Calculated properties

P-6m2 WN(0001) on P3221 SiO2(01-11) by r2SCAN+rVV10 (remark: this method failed a lab check: work of separation) => W_sep 2.01 J m-2
film of scheelite-type CaWO₄(101) on trigonal Sm₂O₂S(0001) by r2SCAN+rVV10 => W_sep 0.81 J m-2, minimum interfacial distance 2.26 Å, interfacial dipole -0.82 eV
film of body-centered cubic Mo(100) on cubic BaNbO₃(100) by r2SCAN+rVV10 => W_sep 2.98 J m-2, minimum interfacial distance 2.14 Å, V_CPD 1.48 eV
film of cubic NdSe(100) on orthorhombic Cr₃C₂(101) by r2SCAN+rVV10 => W_sep 2.51 J m-2, minimum interfacial distance 2.36 Å, V_CPD -1.93 eV